Computed values

ordered W0.5Mo0.5O2 [Cmmm] was studied in r²SCAN+U, where its elastic shear modulus equals 100 GPa and its modulus of elasticity in tension equals 261 GPa.

Within r2SCAN, ordered CoGa0.5Al0.5 [P4/mmm] is found to have a volume of 11.5 Å^3/atom.

Al1 Fe3 Sc2 [P63/mmc] was studied in r2SCAN, where its volume equals 15.2 Å^3/atom.

CuGaSeS [I212121] was studied in r²SCAN+rVV10, where its largest longitudinal-mode acousto-optic figure of merit equals 38.10 10⁻¹⁵ s³/kg, its maximum n⁷p²/(ρv) for Brillouin scattering equals 329.1 10⁻⁹ m² s/kg, its pressure coefficient of the mean refractive index equals -10.89 10⁻³ per GPa and its maximum stress-optic constant C equals 34 per TPa.

Within r²SCAN+rVV10, from the Fermi surface, In2 Sc3 Se6 [C2/m] is found to have an average plasma frequency of 2.20 eV.

Mg2 Nb2 Ni1 O8 [C2/c] (temperature: 300) was studied in Boltzmann equation in the hybrid HSE06, where its HSE06 mean relative line width of the phonon modes at room temperature from the Peierls-Boltzmann equation equals 1.90 % and its coherence fraction κC/κL at room temperature (HSE06, BTE) equals 12.00 %.

PbZrO4 [P2/c] was studied in DD-RSH-CAM with spin-orbit coupling, where its calculated energy gap equals 4.09 eV.

C3 Hf1 Zr2 [Immm] was studied in r²SCAN, Reuss's bound at 300 K, where its Reuss bulk modulus KR at room temperature (r2SCAN) equals 228.5 GPa.

Within r2SCAN, Cd2 Mg1 O3 [Cmcm] is found to have an optical dielectric constant calculated with r2SCAN of 4.30.

Within PBEsol, from the optical spectrum, C1 Sb2 Sc4 [I4/mmm] (wavelength: 633, thickness: 10) is found to have a plasma frequency ωp of the free electrons of 2.82 eV.

Within r2SCAN, Ga2 Mg1 Zr2 (310) [P4/mbm] is found to have a work function of 3.93 eV.

alpha-oxovanadium(IV) sulfate was studied in r²SCAN+U, where its formation enthalpy equals -1.91 eV/atom. In experiments on VO(SO4) (phase not stated), the formation enthalpy is -1.936 eV/atom (298 K).

Within r2SCAN, Rh2 Si1 Zr1 [Cmcm] is found to have a volume of 15.3 Å^3/atom.

Within phonons alone in PBEsol, at 300 K, Pd3 Se2 [R32] is found to have an electron mean free path at room temperature of 10.3 nm.

Within r2SCAN, hexagonal tricobalt nitride is found to have a volume of 9.7 Å^3/atom.

sulvanite copper tantalum sulfide was studied in HSE06, where its net magnetic moment μ equals 0.00 μB/atom.